Calculated properties

formula	space group	case	functional	substitution energy E_sub [eV]
Ir5ZnAl4	P4/mmm	silicon on the aluminum site (8-fold site), 1 in 16	PET-OMat-S (machine-learned potential)	1.20